Within HSE06, Y$_{8}$C$_{3}$NS$_{4}$ in R$\bar{3}$m is found to have a DOS within ~0.4 eV of E$_{F}$ of 0.128 states/eV per atom.
Within v2-sregTM, PtFeSc$_{2}$ in Fm$\bar{3}$m is found to have a DOS within ~0.4 eV of E$_{F}$ of 0.444 states/eV per atom.
Within HSE06, Ti13Si3 in Pmm2 is found to have a DOS within ~0.4 eV of E$_{F}$ of 0.638 states/eV per atom.
Within PBEsol, a neutral barium vacancy defect (next to 8 Ba, 5 Ga and 2 Ge) in Ga$_{3}$Ba$_{4}$Ge in Pmm2 (32-atom host supercell) is found to have a DOS within ~0.4 eV of E$_{F}$ of 0.875 states/eV per atom.
Within r2SCAN, LiW15 in Cmmm (middle pair) is found to have a DOS within ~0.4 eV of E$_{F}$ of 0.455 states/eV per atom.
Within PBEsol, a neutral Ag-on-Al antisite in Zr2AgAl2 in P4/mbm (40-atom cell) is found to have a DOS within ~0.4 eV of E$_{F}$ of 0.527 states/eV per atom.
Within PBEsol, Y2AuZn7 in C222 (remark: doubtful: it relaxed to a cell whose proportions differ from the given one's by over 8%) is found to have a DOS within ~0.4 eV of E$_{F}$ of 0.530 states/eV per atom.
A neutral Pt vacancy in MgPtCu4 in F-43m (24-atom cell) was studied in HSE12, where its DOS within ~0.4 eV of E$_{F}$ equals 0.272 states/eV per atom.
A neutral indium vacancy defect in In$_{3}$Sc$_{10}$Sb$_{3}$ in P$\bar{6}$2m (32-atom host supercell) was studied in HSE06, where its DOS within ~0.4 eV of E$_{F}$ equals 0.570 states/eV per atom.
In$_{8}$IrLa$_{2}$ in Cmmm was studied in PBEsol, where its DOS within ~0.4 eV of E$_{F}$ equals 0.406 states/eV per atom.
Within PBEsol, a neutral silicon vacancy defect in Pt$_{5}$Y$_{2}$Si$_{2}$ in P4/mmm (36-atom host supercell) is found to have a DOS within ~0.4 eV of E$_{F}$ of 0.383 states/eV per atom.
Within r²SCAN-L, AlB2-type NbB$_{2}$ in P6/mmm is found to have a DOS within ~0.4 eV of E$_{F}$ of 0.343 states/eV per atom.
A zinc substitutional on palladium in Ga$_{2}$Pd$_{3}$Ba in P6/mmm (site fraction 1/18) was studied in r2SCAN, where its DOS within ~0.4 eV of E$_{F}$ equals 0.373 states/eV per atom.
Within HSE06, Co$_{3}$Zr$_{2}$Si$_{4}$ in P2$_{1}$/c is found to have a DOS within ~0.4 eV of E$_{F}$ of 0.347 states/eV per atom.
Within BEEF-vdW, a neutral Sb-on-Sn antisite (next to 11 Ag and 1 Cu) in Ag11CuSn3Sb in Pmm2 (32-atom cell) is found to have a DOS within ~0.4 eV of E$_{F}$ of 0.259 states/eV per atom.
Y$_{4}$CSb$_{2}$ in Fmmm was studied in r2SCAN, where its DOS within ~0.4 eV of E$_{F}$ equals 0.691 states/eV per atom.